First-principles data

the reaction SiH3Cl* → SiH3* + Cl* on Si-terminated Mo3Si(110) precovered with 7.4 Br per nm², 1.35 nm² cell | optB88-vdW//rev-vdW-DF2 (remark: the same calculation in rev-vdW-DF2 missed its lab check on clean surfaces' barriers; the layer rearranges into a higher form than its reference, and a lower one may exist) | forward activation barrier from the adsorbed reactant 1.44 eV | ETS − E(gas-phase reactant) 1.10 eV